DFT results

Within DFT (PBEsol), ThTe2 (space group P-3m1) is found to have a formation energy of -1.06 eV/atom. Al₂TeSe (space group P3̄m1) was studied in HSE06+D3, where its formation energy equals -0.55 eV/atom. CaLaNi4 (space group P63mc) was studied in r2SCAN meta-GGA, where its formation energy equals -0.17 eV/atom. Within r²SCAN+rVV10, TlSbO₃ (space group C2/m) is found to have a formation energy of -1.42 eV/atom. LiPtAl2 (space group Fm-3m) was studied in DFT (PBE), where its formation energy equals -0.82 eV/atom. ErZrRu₂ (space group P4/mmm) was studied in DFT (PBEsol), where its formation energy equals -0.53 eV/atom. Within r2SCAN meta-GGA, SmSF (space group P4/nmm) is found to have a formation energy of -3.38 eV/atom. Within r²SCAN+rVV10, TiSnF₆ (space group R3̄) is found to have a formation energy of -3.20 eV/atom. Within r²SCAN+U, Sr2NiO4 (space group I4/mmm) is found to have a formation energy of -2.17 eV/atom. RhB (space group P63/mmc) was studied in DFT (PBE), where its formation energy equals -0.39 eV/atom. copper aluminum ditelluride (space group P4̄2m) was studied in r²SCAN+D4, where its formation energy equals -0.34 eV/atom. Within r2SCAN meta-GGA, SrSnAs₂O₆ (space group R3̄) is found to have a formation energy of -1.85 eV/atom. strontium fluoroiodide (space group R3̄m) was studied in r2SCAN meta-GGA, where its formation energy equals -3.01 eV/atom. SmPaO4 (space group I41/amd) was studied in r2SCAN meta-GGA, where its formation energy equals -3.99 eV/atom. Rh₂AlH₂ (space group I4/mmm) was studied in DFT (PBE), where its formation energy equals -0.41 eV/atom. Cs₂Ag₂SnS₄ (space group P2/c) was studied in r2SCAN meta-GGA, where its formation energy equals -0.77 eV/atom.